First-principles data

LAK predicts that B4BiAsSb2 in Amm2 (-1.6% biaxial strain in the (001) plane) has an onset of the high-absorption region (α ≥ 10/μm) of 2.991 eV, a power reflection coefficient at 589 nm of 31.06 %, a n at 589 nm of 3.517, an imaginary part of the refractive index at 589 nm of 0.046, a n at 193 nm of 2.185 and an imaginary part of the refractive index at 193 nm of 3.161.